GaMe2(OiPr) adsorbed on α-cristobalite SiO2(101) with 4.9 single silanols per nm², coverage 0.61 × 10¹⁴ cm⁻², molecular state
functional: r2SCAN+rVV10
shortest bond from adsorbate Ga to surface O: 2.14 Å
shortest hydrogen bond (O-H···O, from the surface's H to the acceptor): 1.63 Å
largest change in Ga-O bond length on adsorption: 0.120 Å
largest change in C-O bond length on adsorption: 0.031 Å